DFT results

Calculations on a Clᵢ center in GaN (gallium(III) nitride) (in the lowest form on its migration path) with r²SCAN (remark: a rival form or path lies close; not checked against measurements) yield a relaxation volume for q = -1, EF at the VBM of 21.5 Å³ and a relaxation volume of the defect with charge -1, electron chemical potential at the CBM of 15.8 Å³. Calculations on O_C-B_C in 4H-carborundum (in its lowest form at each charge) with r²SCAN (remark: not checked against measurements) yield a relaxation volume for q = +1, EF at the VBM of 4.0 Å³, a relaxation volume of the defect with charge +1, electron chemical potential at the CBM of 4.3 Å³, a strain derivative of the defect formation energy, dE_f/dε, for biaxial tension in the (001) plane, q = +1, EF at the VBM of -107 meV/%, a strain sensitivity of the defect formation energy under [100] uniaxial tensile stress, signed minimum over orientations (q = +1, Fermi level at VBM) of -46 meV/% and an upper limit over orientations of the formation energy vs. tensile strain slope, uniaxial stress along [100], charge +1, Fermi energy at the valence band edge of -35 meV/%.